Crystal; Functional; Surface energy [J/m²]
anti-Ruddlesden-Popper Ba4OSb2 (001) surface; r2SCAN+rVV10; 0.42